Computed values

atomic O on the Al/Sc-terminated Al3Sc(111) surface, the most weakly bound atom of an adsorbed layer of 10.3 O atoms/nm² (9 per cell), with the others left on the surface, most stable site; rev-vdW-DF2 (remark: the layer reconstructs the surface, and other reconstructions may be lower); O–Sc nearest-neighbour distance 2.34 angstrom